Relaxed structures from a DFT study of Si on P's site at the Al core of the 30° Shockley partial in AlP (F-43m)

They can include metastable forms and reference structures, such as a clean host or a free molecule. Learned potentials proposed many of the starting structures, and made any amorphous part.

The defect in the dipole's cell (Al288P287Si, charge -1), relaxed in r2SCAN:
576
Lattice="20.7067 -18.9869 0.9243 19.6401 18.9869 -0.847 0 0 15.4947" pbc="T T T"
P 12.06 9.085 -0.365
Al 27.743 9.868 -0.305
P 16.601 5.925 -0.2
P 23.322 5.913 -0.172
Al 18.847 6.706 -0.169
Al 25.55 6.698 -0.226
P 18.815 9.074 -0.183
P 25.522 9.068 -0.229
Al 14.319 9.865 -0.248
Al 21.054 9.854 -0.178
P 14.343 12.243 -0.224
Al 16.596 13.03 -0.15
Al 23.283 13.012 -0.173
Al 23.391 3.545 -0.117
Al 16.672 3.561 -0.135
P 21.052 12.229 -0.143
P 16.657 15.406 -0.063
P 23.307 15.387 -0.099
Al 14.695 0.406 0.037
Al 21.282 0.385 0.026
Al 18.908 16.204 -0.042
P 12.533 -0.444 0.127
Al 25.951 -2.76 0.215
Al 12.556 -2.818 0.273
P 28.292 -6.704 0.369
Al 10.359 -6.08 0.449
P 30.559 -3.471 0.36
Al 30.54 -5.865 0.458
P 10.397 -3.754 0.454
P 8.102 -6.761 0.571
Al 5.88 -2.797 0.683
Al 32.83 -2.72 0.792
P 5.932 -0.412 0.817
Al 3.774 0.426 0.922
P 39.809 -0.405 1.025
Al 37.589 0.399 1.087
P 33.002 -0.363 1.176
P 4.087 2.783 1.16
Al 6.362 3.552 1.224
P 6.418 5.924 1.325
Al 33.313 3.616 1.416
P 33.352 5.98 1.455
Al 8.68 6.688 1.498
Al 10.934 9.9 1.548
P 9.254 -0.593 1.614
P 11.03 2.716 1.607
P 31.086 2.922 1.571
P 13.216 5.921 1.647
Al 28.884 6.758 1.597
P 28.877 9.118 1.612
Al 13.272 3.551 1.721
P 26.676 5.924 1.704
Al 15.469 6.711 1.728
P 15.444 9.082 1.699
Al 17.698 9.862 1.747
Al 24.403 9.851 1.717
P 24.397 12.224 1.748
P 29.004 -0.419 1.849
P 17.798 2.761 1.824
P 24.513 2.754 1.824
Al 20.037 3.548 1.835
Al 26.733 3.551 1.758
P 19.966 5.914 1.777
Al 22.201 6.701 1.766
P 22.172 9.071 1.757
P 17.704 12.24 1.786
Al 19.947 13.021 1.808
Al 24.649 0.387 1.933
P 20 15.4 1.888
Al 22.235 16.2 1.866
P 15.722 -0.398 2.027
P 22.426 -0.414 1.962
Al 11.359 0.387 1.982
Al 17.945 0.398 1.98
P 18.093 -16.212 2.127
Al 20.325 -15.416 2.089
P 20.329 -3.562 2.102
Al 15.853 -2.766 2.133
Al 22.566 -2.777 2.104
P 20.391 -13.043 2.166
Al 22.631 -12.255 2.175
Al 15.938 -12.237 2.225
P 15.944 -9.868 2.25
P 22.654 -9.882 2.202
Al 18.175 -9.085 2.205
Al 24.898 -9.096 2.245
P 18.153 -6.716 2.188
P 24.892 -6.724 2.216
Al 20.388 -5.93 2.17
P 13.636 -3.571 2.231
P 27.096 -3.559 2.191
Al 29.337 -2.732 2.229
Al 31.062 0.646 2.17
Al 13.677 -5.943 2.269
Al 27.138 -5.928 2.284
Al 9.224 -2.899 2.305
P 29.4 -9.91 2.378
Al 11.473 -9.11 2.376
P 11.457 -6.746 2.409
P 31.665 -6.695 2.423
Al 6.98 -5.983 2.519
Al 33.928 -5.935 2.627
P 6.999 -3.615 2.57
Al 7.242 0.395 2.626
P 33.98 -3.56 2.711
Al 36.248 -2.772 2.801
P 2.748 -0.407 2.869
Al 0.535 0.402 2.924
P 36.463 -0.404 2.999
Al 34.242 0.368 3.1
P 7.542 2.717 3.144
P 34.391 2.761 3.318
Al 32.238 6.746 3.412
Al 9.824 3.463 3.48
Al 30.031 3.679 3.543
P 9.817 5.857 3.462
P 29.993 6.03 3.53
P 12.049 9.081 3.503
Al 12.064 6.694 3.564
Al 25.553 6.71 3.644
P 25.542 9.08 3.635
Al 14.302 9.867 3.624
Al 27.759 9.883 3.561
P 14.334 12.249 3.648
P 14.407 2.755 3.696
P 27.854 2.758 3.687
Al 16.66 3.55 3.746
P 16.596 5.917 3.677
P 23.327 5.916 3.701
Al 18.845 6.709 3.716
P 18.81 9.078 3.668
Al 21.051 9.853 3.706
P 21.065 12.233 3.733
Al 16.586 13.044 3.724
Al 23.297 13.022 3.704
Al 27.964 0.372 3.82
P 21.169 2.74 3.771
Al 23.389 3.548 3.753
P 16.637 15.418 3.81
P 23.357 15.405 3.773
Al 18.889 16.203 3.836
P 19.087 -0.408 3.909
P 25.74 -0.407 3.901
Al 14.54 0.397 3.932
Al 21.307 0.381 3.887
P 21.433 -16.21 4.02
Al 23.679 -15.414 4.029
Al 19.205 -2.772 4.031
P 12.279 -0.408 4.047
Al 16.973 -15.423 4.078
P 17.039 -13.044 4.147
P 23.751 -13.042 4.114
Al 19.272 -12.253 4.111
P 19.29 -9.879 4.139
Al 21.527 -9.091 4.135
P 21.513 -6.72 4.116
Al 17.034 -5.933 4.127
Al 23.756 -5.935 4.139
P 16.98 -3.566 4.064
P 23.7 -3.567 4.063
Al 25.94 -2.766 4.097
Al 26.001 -12.256 4.177
P 26.033 -9.879 4.193
Al 14.828 -9.092 4.198
P 14.808 -6.726 4.189
P 28.298 -6.7 4.243
P 30.574 -3.461 4.23
Al 12.493 -2.774 4.152
P 12.604 -9.884 4.284
Al 28.285 -9.087 4.295
Al 10.307 -5.919 4.33
Al 30.547 -5.862 4.33
P 10.259 -3.511 4.342
P 8.098 -6.736 4.443
Al 5.955 -2.794 4.552
P 6.226 -0.415 4.643
Al 32.868 -2.75 4.655
Al 3.959 0.394 4.768
Al 31.126 0.645 4.764
P 39.747 -0.405 4.909
Al 37.531 0.397 4.977
P 4.119 2.765 5.025
P 33.194 -0.426 5.07
Al 6.382 3.542 5.08
P 6.428 5.918 5.186
Al 33.336 3.622 5.282
P 33.359 5.984 5.333
Al 8.685 6.688 5.366
Al 10.942 9.9 5.425
P 10.982 2.684 5.506
P 31.128 2.902 5.457
P 13.202 5.9 5.523
Al 28.876 6.767 5.48
P 28.871 9.125 5.49
Al 13.245 3.525 5.604
Al 26.721 3.556 5.61
P 19.973 5.885 5.64
P 26.669 5.929 5.575
Al 15.462 6.705 5.605
Al 22.192 6.706 5.637
P 15.42 9.076 5.551
P 22.2 9.073 5.621
Al 24.413 9.847 5.58
Al 17.685 9.86 5.62
P 24.398 12.22 5.627
P 17.698 12.252 5.638
P 17.802 2.753 5.694
P 24.502 2.757 5.695
Al 20.043 3.537 5.696
Al 19.944 13.017 5.682
P 20.006 15.4 5.75
Al 22.24 16.207 5.724
P 15.738 -0.409 5.838
P 22.403 -0.414 5.849
P 29.183 -0.356 5.753
Al 17.956 0.394 5.821
Al 24.618 0.389 5.818
P 18.078 -16.213 6.002
Al 20.313 -15.416 5.964
P 20.387 -13.042 6.04
Al 22.627 -12.248 6.049
Al 20.386 -5.931 6.048
P 20.325 -3.563 5.983
Al 15.853 -2.774 5.988
Al 22.56 -2.776 5.982
Al 15.943 -12.234 6.099
P 15.945 -9.865 6.129
P 22.655 -9.875 6.075
Al 18.175 -9.084 6.082
Al 24.902 -9.089 6.119
P 18.151 -6.715 6.068
P 24.901 -6.714 6.089
Al 13.68 -5.951 6.126
P 13.636 -3.582 6.063
P 27.121 -3.538 6.061
Al 29.368 -2.697 6.101
Al 11.235 0.375 6.067
Al 11.469 -9.115 6.219
P 11.458 -6.753 6.214
Al 27.149 -5.914 6.156
P 29.407 -9.91 6.252
P 31.667 -6.696 6.298
Al 6.977 -5.992 6.404
Al 9.197 -2.893 6.406
Al 33.931 -5.938 6.512
P 6.978 -3.628 6.484
P 33.972 -3.562 6.609
Al 36.241 -2.774 6.69
P 2.772 -0.397 6.672
Al 7.119 0.42 6.714
Al 0.552 0.403 6.752
P 36.427 -0.401 6.915
Al 34.207 0.415 7.036
P 7.504 2.755 7.041
P 9.206 -0.583 7.086
P 34.395 2.788 7.203
P 9.81 5.871 7.339
Al 32.231 6.756 7.284
Al 9.802 3.484 7.368
Al 30.007 3.636 7.392
P 29.998 5.999 7.394
Al 12.064 6.698 7.436
P 12.064 9.084 7.383
Al 27.742 9.868 7.443
P 16.589 5.894 7.546
Al 25.544 6.701 7.521
P 25.525 9.07 7.519
Al 14.33 9.859 7.5
P 14.348 12.239 7.523
Al 27.985 0.417 7.637
P 14.419 2.742 7.564
P 27.823 2.781 7.551
Al 16.656 3.548 7.611
Al 23.385 3.548 7.631
P 23.318 5.915 7.575
Al 18.844 6.697 7.579
Si 18.814 9.075 7.563
Al 21.06 9.861 7.568
P 21.078 12.249 7.605
Al 16.606 13.02 7.597
Al 23.29 13.029 7.575
P 23.318 15.402 7.649
P 25.766 -0.398 7.748
P 21.16 2.746 7.655
P 16.659 15.401 7.684
Al 18.909 16.203 7.705
P 19.052 -0.404 7.79
Al 14.69 0.396 7.784
Al 21.282 0.385 7.772
P 21.438 -16.21 7.885
Al 23.686 -15.416 7.889
P 16.961 -3.559 7.94
P 23.708 -3.562 7.935
Al 19.191 -2.768 7.906
P 12.528 -0.452 7.874
Al 16.981 -15.417 7.959
P 17.043 -13.041 8.023
P 23.753 -13.043 7.978
Al 19.274 -12.251 7.987
Al 26.006 -12.266 8.044
P 19.294 -9.877 8.013
Al 21.531 -9.089 8.01
P 21.518 -6.718 7.989
Al 17.023 -5.928 8.002
Al 23.759 -5.931 8.011
Al 12.554 -2.824 8.021
Al 25.95 -2.759 7.963
P 26.034 -9.887 8.064
Al 14.817 -9.086 8.073
P 14.792 -6.716 8.067
P 28.296 -6.705 8.116
P 30.562 -3.472 8.108
P 12.585 -9.861 8.158
Al 28.285 -9.093 8.166
Al 10.359 -6.082 8.197
Al 30.544 -5.868 8.205
P 10.395 -3.756 8.201
P 8.102 -6.762 8.319
Al 5.887 -2.788 8.431
Al 32.835 -2.723 8.539
P 5.934 -0.405 8.564
Al 3.774 0.427 8.67
P 39.81 -0.405 8.772
Al 37.589 0.395 8.834
P 33.004 -0.365 8.924
P 4.087 2.784 8.908
Al 6.362 3.553 8.971
P 6.418 5.925 9.072
Al 33.313 3.615 9.163
P 33.352 5.979 9.202
Al 8.681 6.688 9.246
P 31.086 2.921 9.317
Al 28.882 6.759 9.346
Al 10.942 9.898 9.298
P 9.254 -0.593 9.362
P 11.028 2.714 9.355
P 13.215 5.919 9.394
P 28.874 9.119 9.364
Al 13.27 3.55 9.465
Al 26.731 3.553 9.506
P 19.972 5.885 9.53
P 26.673 5.926 9.452
Al 15.471 6.715 9.462
Al 22.191 6.708 9.512
P 15.426 9.084 9.467
P 22.199 9.075 9.51
Al 17.691 9.868 9.504
Al 24.413 9.851 9.473
P 24.402 12.226 9.495
Al 19.943 13.019 9.543
P 29.004 -0.419 9.595
P 17.797 2.754 9.569
P 24.51 2.756 9.571
Al 20.04 3.537 9.591
P 17.696 12.257 9.555
P 20.002 15.4 9.636
Al 22.235 16.203 9.611
P 22.424 -0.411 9.713
Al 11.359 0.386 9.728
Al 17.943 0.395 9.728
Al 24.646 0.389 9.681
Al 20.324 -15.417 9.837
P 20.328 -3.562 9.85
P 15.72 -0.402 9.775
P 18.092 -16.215 9.875
P 20.391 -13.044 9.914
Al 22.631 -12.255 9.922
P 22.655 -9.882 9.949
P 18.153 -6.716 9.935
Al 20.387 -5.929 9.918
P 27.096 -3.559 9.937
Al 15.851 -2.769 9.88
Al 22.564 -2.774 9.852
Al 31.063 0.644 9.916
Al 15.938 -12.237 9.972
P 15.943 -9.868 9.997
Al 18.174 -9.085 9.952
Al 24.9 -9.096 9.991
P 24.893 -6.724 9.962
Al 13.676 -5.945 10.017
Al 27.139 -5.928 10.03
P 13.634 -3.573 9.979
Al 29.338 -2.733 9.975
P 29.405 -9.91 10.128
Al 11.47 -9.11 10.125
Al 9.225 -2.899 10.053
P 11.456 -6.747 10.158
P 31.669 -6.697 10.172
Al 6.982 -5.981 10.267
P 7.001 -3.613 10.318
Al 33.934 -5.94 10.374
Al 7.244 0.397 10.374
P 33.983 -3.564 10.46
Al 36.254 -2.781 10.55
P 2.748 -0.405 10.618
P 36.465 -0.41 10.748
Al 0.535 0.402 10.671
Al 34.245 0.365 10.847
P 7.542 2.719 10.893
P 34.391 2.759 11.065
Al 9.825 3.464 11.227
P 9.817 5.857 11.211
Al 32.238 6.746 11.159
Al 30.031 3.679 11.289
P 29.993 6.03 11.276
Al 12.064 6.694 11.308
P 12.048 9.081 11.265
Al 27.759 9.883 11.317
P 14.407 2.755 11.442
P 27.854 2.758 11.433
P 16.597 5.917 11.419
P 23.327 5.917 11.446
Al 18.845 6.709 11.443
Al 25.553 6.71 11.394
P 25.542 9.081 11.398
Al 14.302 9.867 11.377
Al 21.051 9.854 11.433
P 14.333 12.248 11.404
Al 23.297 13.023 11.444
P 21.169 2.741 11.534
Al 23.389 3.549 11.502
Al 16.66 3.55 11.486
P 18.811 9.078 11.461
P 21.065 12.234 11.474
Al 16.585 13.043 11.476
P 23.357 15.405 11.519
P 25.74 -0.408 11.648
Al 21.307 0.382 11.643
Al 27.964 0.371 11.566
P 16.638 15.416 11.573
Al 18.89 16.203 11.581
P 19.086 -0.407 11.658
Al 14.54 0.397 11.678
P 21.432 -16.209 11.768
Al 16.973 -15.424 11.825
Al 23.678 -15.414 11.777
P 16.98 -3.565 11.812
P 23.7 -3.567 11.811
Al 19.205 -2.772 11.779
Al 25.94 -2.766 11.843
P 12.279 -0.408 11.795
P 17.039 -13.045 11.894
P 23.751 -13.042 11.862
Al 19.272 -12.253 11.858
Al 26.001 -12.256 11.924
P 19.289 -9.879 11.886
P 26.033 -9.879 11.94
Al 14.828 -9.092 11.946
Al 21.527 -9.091 11.882
P 14.808 -6.726 11.937
P 21.513 -6.72 11.863
Al 17.034 -5.933 11.875
Al 23.755 -5.935 11.886
Al 12.493 -2.774 11.9
P 12.605 -9.884 12.031
Al 28.285 -9.087 12.041
P 28.298 -6.7 11.989
P 30.574 -3.461 11.977
Al 10.308 -5.919 12.079
Al 30.547 -5.862 12.076
P 10.26 -3.511 12.091
P 8.098 -6.736 12.193
Al 5.955 -2.793 12.299
Al 32.869 -2.75 12.401
P 6.226 -0.415 12.39
Al 3.959 0.394 12.516
Al 31.126 0.644 12.51
P 39.748 -0.405 12.658
Al 37.532 0.397 12.724
P 33.195 -0.426 12.817
P 4.119 2.765 12.773
Al 6.381 3.541 12.829
P 6.427 5.917 12.935
Al 33.336 3.621 13.028
P 33.36 5.983 13.079
Al 8.684 6.688 13.113
P 31.129 2.901 13.203
Al 28.879 6.766 13.228
P 28.875 9.125 13.241
Al 10.933 9.902 13.175
P 10.985 2.686 13.255
Al 13.248 3.527 13.35
P 13.204 5.902 13.271
P 26.672 5.927 13.323
Al 15.461 6.701 13.34
P 15.441 9.075 13.321
Al 24.402 9.847 13.337
P 17.803 2.761 13.44
P 24.505 2.756 13.443
Al 26.724 3.555 13.358
P 19.968 5.914 13.393
Al 22.202 6.699 13.383
P 22.171 9.069 13.374
Al 17.696 9.858 13.377
P 17.705 12.236 13.406
P 24.392 12.218 13.373
Al 19.948 13.021 13.417
P 29.183 -0.356 13.499
Al 20.041 3.548 13.453
P 20.005 15.4 13.498
Al 22.24 16.205 13.47
P 15.74 -0.404 13.586
P 22.405 -0.416 13.6
Al 17.957 0.397 13.569
Al 24.62 0.388 13.566
P 18.077 -16.214 13.749
Al 20.313 -15.416 13.712
P 20.326 -3.563 13.73
Al 15.854 -2.771 13.736
Al 22.561 -2.778 13.731
P 20.387 -13.042 13.788
Al 15.944 -12.234 13.846
Al 22.626 -12.248 13.796
P 22.655 -9.875 13.822
Al 18.176 -9.084 13.829
P 18.152 -6.715 13.815
P 24.9 -6.715 13.835
Al 20.386 -5.931 13.795
P 13.637 -3.579 13.811
P 27.12 -3.538 13.808
Al 29.367 -2.697 13.847
Al 11.236 0.376 13.814
P 15.946 -9.865 13.876
Al 24.901 -9.089 13.866
Al 13.681 -5.949 13.874
Al 27.148 -5.914 13.902
P 29.401 -9.911 14.001
Al 11.473 -9.114 13.968
P 11.46 -6.752 13.963
P 31.662 -6.694 14.047
Al 6.975 -5.993 14.152
P 6.976 -3.63 14.231
Al 9.195 -2.894 14.154
Al 33.924 -5.934 14.258
P 33.969 -3.559 14.358
Al 36.236 -2.767 14.44
P 2.772 -0.4 14.42
Al 0.553 0.402 14.5
Al 7.117 0.417 14.462
P 36.426 -0.396 14.664
P 9.206 -0.583 14.832
Al 34.205 0.418 14.784
P 7.504 2.753 14.789
P 34.395 2.79 14.951
Al 32.234 6.756 15.031
Al 9.802 3.483 15.116
Al 30.009 3.635 15.139
P 9.81 5.871 15.086
P 30 5.998 15.141
Al 12.063 6.699 15.183
P 14.431 2.76 15.313
P 27.826 2.779 15.298
Al 27.987 0.415 15.384
P 21.162 2.751 15.403
P 19.053 -0.401 15.538
P 25.768 -0.4 15.495
P 21.438 -16.211 15.632
Al 23.685 -15.416 15.637
Al 16.981 -15.417 15.706
P 23.752 -13.044 15.726
Al 19.274 -12.251 15.734
P 21.518 -6.719 15.736
Al 17.024 -5.927 15.75
P 16.963 -3.557 15.688
P 23.71 -3.565 15.682
Al 19.192 -2.767 15.653
P 17.043 -13.04 15.771
Al 26.005 -12.266 15.791
P 19.294 -9.878 15.76
P 26.029 -9.887 15.812
Al 14.82 -9.085 15.82
Al 21.531 -9.09 15.757
P 14.793 -6.715 15.814
Al 23.76 -5.933 15.759
P 12.589 -9.861 15.906
Al 28.278 -9.092 15.914
